formula, system, theory, remark, result
neutral Pd atom interacting with a second neutral Pd atom in vacuum, "lowest electronic state found, relative to the separated-atom limit", scalar-relativistic CCSD(T), not checked against measurements, interaction energy (1 Å apart) 212.5 eV; interaction energy (1.1 Å apart) 136.1 eV; interaction energy (1.2 Å apart) 87.50 eV; interaction energy (1.3 Å apart) 56.18 eV; interaction energy (1.4 Å apart) 35.49 eV; interaction energy (1.5 Å apart) 21.87 eV
an isolated pair of neutral Co and Ge atoms, "lowest electronic state found, relative to the separate atoms", scalar-relativistic LDA, not checked against measurements, interaction energy (1.2 Å apart) 31.27 eV; interaction energy (1.3 Å apart) 17.46 eV; interaction energy (1.4 Å apart) 8.949 eV; interaction energy (1.5 Å apart) 3.641 eV; interaction energy (1.6 Å apart) 0.252 eV; interaction energy (1.8 Å apart) -3.146 eV
two-atom system of uncharged Zr and Pb in free space, "lowest electronic state found, relative to the separated-atom limit", scalar-relativistic MP2, "not checked against measurements; lacks spin-orbit coupling, which matters here; less sure, as one determinant describes the pair poorly", interaction energy (1.8 Å apart) 10.79 eV; interaction energy (2.6 Å apart) -1.389 eV
two-atom system of uncharged B and Rb in free space, "lowest electronic state found, relative to the separated-atom limit", scalar-relativistic Hartree-Fock, not checked against measurements, interaction energy (0.9 Å apart) 72.83 eV; interaction energy (1 Å apart) 47.92 eV; interaction energy (1.1 Å apart) 31.82 eV; interaction energy (1.2 Å apart) 21.52 eV; interaction energy (1.3 Å apart) 14.94 eV; interaction energy (1.4 Å apart) 10.69 eV
two-atom system of uncharged Co and Nb in free space, "lowest electronic state found, relative to the separated-atom limit", scalar-relativistic PBE0, not checked against measurements, interaction energy (0.6 Å apart) 983.7 eV; interaction energy (0.7 Å apart) 530.0 eV; interaction energy (0.8 Å apart) 292.4 eV; interaction energy (0.9 Å apart) 167.3 eV; interaction energy (1 Å apart) 98.09 eV; interaction energy (1.1 Å apart) 57.44 eV
an isolated pair of neutral Li and Ar atoms, "lowest electronic state found, relative to the separate atoms", scalar-relativistic PBE0, not checked against measurements, interaction energy (0.6 Å apart) 110.9 eV; interaction energy (0.7 Å apart) 74.05 eV; interaction energy (0.8 Å apart) 52.15 eV; interaction energy (0.9 Å apart) 36.98 eV; interaction energy (1 Å apart) 25.79 eV; interaction energy (1.1 Å apart) 17.65 eV
two-atom system of uncharged Kr and Os in free space, "lowest electronic state found, relative to the separated-atom limit", scalar-relativistic Hartree-Fock, "not checked against measurements; lacks spin-orbit coupling, which matters here", interaction energy (1.8 Å apart) 10.13 eV; interaction energy (2 Å apart) 5.165 eV; interaction energy (2.2 Å apart) 2.858 eV; interaction energy (2.4 Å apart) 1.742 eV; interaction energy (2.6 Å apart) 1.143 eV; interaction energy (2.8 Å apart) 0.770 eV
two-atom system of uncharged N and Tc in free space, "lowest electronic state found, relative to the separated-atom limit", scalar-relativistic PBE0, not checked against measurements, interaction energy (0.45 Å apart) 831.8 eV; interaction energy (0.5 Å apart) 617.1 eV; interaction energy (0.6 Å apart) 348.9 eV; interaction energy (0.7 Å apart) 194.4 eV; interaction energy (0.8 Å apart) 105.5 eV; interaction energy (0.9 Å apart) 56.19 eV
an isolated pair of neutral Sn atoms, "lowest electronic state found, relative to the separate atoms", scalar-relativistic PBE0, not checked against measurements, interaction energy (2.4 Å apart) -1.818 eV
two-atom system of uncharged Cr and Se in free space, "lowest electronic state found, relative to the separated-atom limit", scalar-relativistic CCSD(T), not checked against measurements, interaction energy (0.9 Å apart) 175.6 eV; interaction energy (1 Å apart) 109.7 eV; interaction energy (1.1 Å apart) 69.30 eV; interaction energy (1.2 Å apart) 43.88 eV; interaction energy (1.3 Å apart) 27.40 eV; interaction energy (1.4 Å apart) 16.49 eV
neutral Li atom interacting with a second neutral Li atom in vacuum, "lowest electronic state found, relative to the separated-atom limit", scalar-relativistic Hartree-Fock, not checked against measurements, interaction energy (0.05 Å apart) 2026.2 eV; interaction energy (0.07 Å apart) 1319.4 eV; interaction energy (0.1 Å apart) 814.0 eV; interaction energy (0.125 Å apart) 592.8 eV; interaction energy (0.15 Å apart) 454.2 eV; interaction energy (0.2 Å apart) 293.7 eV
two-atom system of uncharged Ge and Kr in free space, "lowest electronic state found, relative to the separated-atom limit", scalar-relativistic LDA, not checked against measurements, interaction energy (0.25 Å apart) 11625.4 eV; interaction energy (0.3 Å apart) 7494.4 eV; interaction energy (0.35 Å apart) 5005.9 eV; interaction energy (0.4 Å apart) 3499.4 eV; interaction energy (0.45 Å apart) 2496.8 eV; interaction energy (0.5 Å apart) 1824.0 eV
an isolated pair of neutral Cs and Pt atoms, "lowest electronic state found, relative to the separate atoms", scalar-relativistic r²SCAN, "not checked against measurements; lacks spin-orbit coupling, which matters here", interaction energy (2 Å apart) 0.033 eV; interaction energy (2.2 Å apart) -2.079 eV; interaction energy (2.4 Å apart) -2.665 eV
an isolated pair of neutral He and Br atoms, "lowest electronic state found, relative to the separate atoms", scalar-relativistic PBE0, not checked against measurements, interaction energy (2.2 Å apart) 0.234 eV; interaction energy (2.4 Å apart) 0.106 eV; interaction energy (2.6 Å apart) 0.044 eV; interaction energy (2.8 Å apart) 0.016 eV
two-atom system of uncharged Be and Xe in free space, "lowest electronic state found, relative to the separated-atom limit", scalar-relativistic PBE0, not checked against measurements, interaction energy (0.9 Å apart) 85.38 eV; interaction energy (1 Å apart) 60.14 eV; interaction energy (1.1 Å apart) 42.66 eV; interaction energy (1.2 Å apart) 30.21 eV; interaction energy (1.3 Å apart) 21.36 eV; interaction energy (1.4 Å apart) 15.15 eV
two-atom system of uncharged Sc and Sb in free space, "lowest electronic state found, relative to the separated-atom limit", scalar-relativistic PBE0, not checked against measurements, interaction energy (2 Å apart) 1.152 eV; interaction energy (2.2 Å apart) -1.073 eV; interaction energy (2.4 Å apart) -1.790 eV